When RuH2(PF3)4 adsorbed on Ru(0001) with an H precoverage of 10.1 nm⁻² (1.59 nm² of surface per periodic cell) is calculated with r2SCAN+rVV10//rev-vdW-DF2 (remark: the same calculation in rev-vdW-DF2 missed its lab check on clean surfaces; an adsorbed state may be short-lived; it may split as it lands; the search may have missed a lower arrangement of the layer; it binds differently on the clean surface), the shift in adsorption energy vs. the clean surface (positive if weaker) is 0.33 eV. We ran optB88-vdW//rev-vdW-DF2 on BH3 adsorbed on Mo(321) precovered with 3.0 (CH3)3CN per nm² (1.67 nm² cell) (remark: the same calculation in rev-vdW-DF2 missed its lab check on clean surfaces; the layer rearranges into a lower form than its reference; the search may have missed a lower arrangement of the layer; the clean surface's cell may differ in width) and found that its shift in adsorption energy vs. the clean surface (positive if weaker) is -0.24 eV.